Calculated properties

Q: What does SevenNet-0 (machine-learned potential) give for CdPbSn2Te4 [#139]?
A: The ΔHf is -0.35 eV/atom.

Task: estimate the HSE06 hybrid DFT result for In2SSe [#10] (remark: doubtful: it includes the strain energy of another functional's geometry).
Answer: ΔHf -0.58 eV/atom

Q: What does PET-OMat-S (machine-learned potential) give for C2SnV4Zn [#187]?
A: The min. optical phonon freq. at Γ (imag. as negative) is 83.30 1/cm.

Q: What does vdW-DF2 give for Hg3Sb4Sc2 [#215] (+3.6% uniaxial deformation along [110])?
A: The calculated band-gap energy is 0.30 eV.

Q: What does r2SCAN meta-GGA give for W3NbSi8 [Cmmm]?
A: The density is 8.782 g cm⁻³, the mean nearest-neighbour (NN) spacing is 2.617 angstrom, the lattice constant a is 6.448 angstrom, the b lattice parameter is 15.80 angstrom, the c lattice constant is 3.227 angstrom and the avg. NN distance at the Nb site (10 neighbors) is 2.649 angstrom.

Task: estimate the GGA-PBEsol result for Ni2Te3 [#148].
Answer: min. optical phonon freq. at Γ (imag. as negative) 84.99 1/cm

Q: What does PET-OMat-S (machine-learned potential) give for Ag2Co8Ni [#12]?
A: The volume is 12.1 A^3/atom.

Task: estimate the PET-OMat-S (machine-learned potential) result for CoNiRhRu [#35].
Answer: volume 12.9 A^3/atom